DFT results

## Ga3≡N• dangling bond near the Al₂SiO₅/GaN(0001) interface, 1.1 Å into the GaN from interface 2, the N face, (000-1), of GaN against Al2SiO5, total charge 0, reaction: among the atoms of N• + H2, a step that breaks N-H and forms N-H
r2SCAN+rVV10 results
remark: one path at one site in one model; a more direct path may be much lower; not checked against measurements
forward activation energy: 0.64 eV
activation energy of the reverse reaction: 0.64 eV

## rutile-structured TiO₂ with 1 aluminum substituted for titanium and 1 interstitially incorporated hydrogen per 8 formula units, lowest arrangement found, (001) film at -2% biaxial strain, space group P1
HSE06 on r2SCAN+rVV10 geometries results
remark: not checked against measurements
computed E_gap: 3.8 eV

## perovskite SrHfO3 with 2 Sc for Hf and 1 O vacancy in 8 formula units, lowest arrangement found, stress-free, space group Pm, pseudocubic axes a ≤ b ≤ c
LDA results
remark: not checked against measurements; includes local shifts around the defects
mean Hf polar displacement ⟨u_a⟩: 0.000 Å
polar displacement parallel to b averaged over hafnium sites: 0.022 Å
avg. Hf polar shift ∥ c: 0.017 Å
ionic polarisation (point-charge model, formal valences): 2.4 μC cm⁻²

## Hf substitutional at the Mo site of freestanding single-layer 2H-MoS₂
HSE06 results
remark: a lower bound, as the guest's own compounds aren't counted; not checked against measurements
neutral-state formation energy at Mo-rich chemical potentials, with hexagonal close-packed hafnium as the Hf source: -0.07 eV
neutral-state formation energy at S-rich chemical potentials, with hexagonal close-packed hafnium as the Hf source: -2.99 eV

## otherwise H-terminated Si(001)-2×1, band of the Si-Cl stretch of Cl bonded to Si (mixed with the motion of the slab's own bonds; 2 modes per cell) at the reacting site after the step SiH2Cl2(g) → SiH2Cl* + Cl* (at the two atoms of one dimer (bare Si and bare Si)), 2.4 nm² cell
r2SCAN+rVV10 results
remark: the product may have lower forms
intensity-weighted band center in the harmonic approximation: 537 cm-1
harmonic wavenumber after deuteration (H → D): 523 cm-1

## polar orthorhombic (Pca21) ZrO2 with Ce on 6.25% of the cation sites, with the dopants filling adjacent cation planes in turn, normal to the polar phase's b axis, stress-free, Zr30Ce2O64 cell
r2SCAN+rVV10 results
remark: not checked against measurements
computed E_gap (counting any defect levels): 2.4 eV

## gas-phase dissociation tfac⁻ → CH3C(O)CHCCF3⁻ + O, parent molecule: the neutral radical of the trifluoroacetylacetonato ligand
ωB97M-V//ωB97X-D3(BJ) results
remark: not checked against measurements
ΔE_diss(0 K): 6.23 eV

## missing O atom near the interface of amorphous HfO₂ with amorphous InGaZn₄O₇, 6.7 Å into the amorphous InGaZn4O7 from interface 1, total charge +2, reaction: H in the O vacancy + H on a nearby anion → the vacancy + H2
r2SCAN + harmonic transition-state theory results
remark: one path at one site in one model; an end point may not be fully relaxed; may include a change elsewhere in the stack; the reactants have a lower arrangement; only H's modes are counted, with one too many at the saddle; no tunnelling; not checked against measurements
k_f,H/k_f,D at 125 °C: 2.1
k_f,H/k_f,D at 400 °C: 1.5